| Crystal | Symmetry | System | Theory | Remark | Surface energy per unit area [J/m^2] |
|---|---|---|---|---|---|
| Pd₆ZnIn₅ (010) surface | C2/m | 6.8 Å thick | BEEF-vdW | doubtful: it includes the strain energy of another functional's geometry | 0.70 |
| ordered W₀.₅Mo₀.₅AlN₂ (112̄0) surface | P3m1 | 4.5 Å thick | GGA-PBEsol | - | 1.87 |